We ran DFT-r2SCAN on SrPbS2 [R-3m] and found that its elastic shear modulus is 32 GPa and its E is 81 GPa.
When the (110) surface of Rh2TaGa [I4/mmm] is calculated with DFT-r2SCAN, the specific surface energy is 2.47 J/m2.
When CuAl3P2Se2 [P-4m2] is calculated with DFT-HSE06, the calculated minimum direct energy gap is 1.89 eV and the calculated band gap with SOC is 1.85 eV.
When Cu16ZnFe7Sn8Se32 [I-42m] is calculated with DFT-r2SCAN, the magnetic moment per atom is 0.00 μB/atom.
We ran DFT-HSE06 on Bi14O20(SO4) [Cm] and found that its enthalpy of formation is -1.18 eV per atom.
We ran DFT-r2SCAN on purple plague (AuAl2) [Fm-3m] and found that its enthalpy of formation is -0.48 eV per atom. Experimentally, AuAl2 (Fm-3m) has a formation enthalpy of -30.2 kcal/mol, or -0.437 eV/atom (298 K).
When the (001) YMg5Pd6 surface [Cmmm] is calculated with DFT-r2SCAN, the specific surface energy is 1.11 J/m2.
We ran DFT-HSE06 on TlGaTe2 [I4/mcm] and found that its calculated minimum direct energy gap is 1.01 eV, its calculated band gap with SOC is 0.81 eV, its mass per unit volume is 6.92 g/cm^3 and its E_compound − E_competing phases is -69 meV atom⁻¹. In the lab, it shows a band gap of 1.2 eV (indirect).
We ran DFT-r2SCAN on ordered Sr0.8Ca0.2O [R-3m] and found that its enthalpy of formation is -3.01 eV per atom.
We ran r²SCAN+rVV10 on the (114) surface of Nd2Bi [I4/mmm] and found that its work function Φ is 3.18 eV.
We ran r²SCAN+U on Mg6TiO8 [Fm-3m] and found that its mass per unit volume is 3.56 g/cm^3 and its E_compound − E_competing phases is 33 meV atom⁻¹.
We ran DFT-r2SCAN on the (110) TiBe4 surface [I4/mmm] and found that its specific surface energy is 2.36 J/m2.
We ran r²SCAN+U on RbFeTi3O8 [Cm] and found that its volume per atom is 11.9 Å3/atom.
We ran DFT-r2SCAN on Ni in an interstitial position (Ni_i) in IrGe4 [P3121] and found that its binding energy for single-Ni insertion is -0.40 eV, its relaxation volume of one Ni interstitial is 9.5 Å³ and its change in total magnetic moment of the cell on adding one Ni atom is 0.00 μ_B.
We ran r²SCAN+U on CaMn2F6 [P42/mnm] and found that its maximum on-site magnetic moment is 4.27 μ_B, its saturation magnetisation μ_0M_s is 0.00 T and its energy of the lowest non-ferromagnetic order relative to the ferromagnetic state is -11 meV per magnetic atom.
We ran DFT-r2SCAN on post-spinel NaRu2O4 and found that its volume per atom is 10.6 Å3/atom.
When the (0001) RbSnF3 surface [R-3] is calculated with DD-RSH-CAM, as a correction to r²SCAN+rVV10 (remark: about 0.8 eV less on a face of like energy), the EA (DD-RSH-CAM) is -0.07 eV and the DD-RSH-CAM ionization energy (IE) of the lowest-energy facet is 6.86 eV.
We ran DFT-HSE06 on ordered Sr0.25Ca0.75O [Pm-3m] and found that its calculated minimum direct energy gap is 5.02 eV and its calculated band gap with SOC is 4.98 eV.
We ran DFT-PBEsol on the (311) spinel CdRh2O4 surface and found that its ionization energy is 4.88 eV.
When the (10-11) ThFeCo4 surface [P-6m2] is calculated with DFT-r2SCAN, the specific surface energy is 1.99 J/m2.
When the (112) Zr4RuPd surface [I422] is calculated with DFT-r2SCAN, the specific surface energy is 1.79 J/m2.
When Rb2ZnTe2 [Ibam] is calculated with DFT-r2SCAN, the magnetic moment per atom is 0.00 μB/atom.
When the (10-13) surface of La2YO3 [P-3m1] is calculated with r²SCAN+rVV10, the work function Φ is 2.89 eV.
When a neutral vacancy on the O sublattice (V_O) in 6H-Ba3NiRu2O9 (O-rich conditions) is calculated with DFT-r2SCAN, the formation enthalpy is 3.58 eV.
We ran DFT-r2SCAN on Fe3InSn2 [P6/mmm] and found that its volume per atom is 18.1 Å3/atom.
When BSe [R-3m] is calculated with r²SCAN+rVV10 (remark: no self-trapped carrier was found), the self-trapping energy of the hole polaron is 0.00 eV.
When LiCa3Sn3 [C2/m] is calculated with r²SCAN+rVV10, the bulk modulus B is 40 GPa.
When the (001) La3AgN surface [Cmcm] is calculated with DFT-r2SCAN, the specific surface energy is 0.78 J/m2.
When Fe5Al4 [I4/mmm] is calculated with DFT-r2SCAN, the bulk modulus B is 137 GPa.
When YZr2N3 [Immm] is calculated with DFT-r2SCAN, the enthalpy of formation is -1.94 eV per atom.
When Hf2ZrN4 [C2/m] is calculated with DFT-r2SCAN, the volume per atom is 13.3 Å3/atom.
When Sr2BiH [P4/nmm] is calculated with r²SCAN+rVV10, the mass per unit volume is 4.64 g/cm^3, the E_compound − E_competing phases is 247 meV atom⁻¹, the cohesion energy is 2.94 eV per atom and the electronic density of states at the Fermi level N(EF) is 0.40 per eV per atom.